ScGaAl2O6 in R3 / DFT (r2SCAN) / formation energy per atom -3.09 eV/atom